Computed values

- HfV3CN3 (Amm2): HSE06 (remark: doubtful: it includes the strain energy of another functional's geometry) E_f -1.07 eV atom⁻¹
- CaZnSi2N4 (I-4): SevenNet-0 (machine-learned potential) E_f -0.99 eV atom⁻¹
- Ru3Mo3N4 (P4mm): PBEsol E_f 0.12 eV atom⁻¹
- InGa3P2As2 (R3m, rhombohedral): LDA E_f -0.29 eV atom⁻¹
- V6SiAs (Pm-3, cubic): HSE06 E_f -0.61 eV atom⁻¹
- TaTiW6 (P4/mmm, tetragonal): HSE06 (remark: doubtful: it includes the strain energy of another functional's geometry) E_f -0.05 eV atom⁻¹
- BaAg3Si (R3m, rhombohedral): BEEF-vdW E_f -0.16 eV atom⁻¹
- Mg3Zn3S2Te4 (Cm, monoclinic): r2SCAN E_f -0.92 eV atom⁻¹
- Zr2VCN (C2): HSE06 E_f -0.98 eV atom⁻¹
- Ag2SnSeTe2 (Cmc2_1, orthorhombic): LDA (remark: doubtful: it includes the strain energy of another functional's geometry) E_f -0.05 eV atom⁻¹
- HfAgCu (P4/nmm): r2SCAN E_f -0.03 eV atom⁻¹
- MgAgCl3 (P-31m, trigonal): r2SCAN E_f -1.52 eV atom⁻¹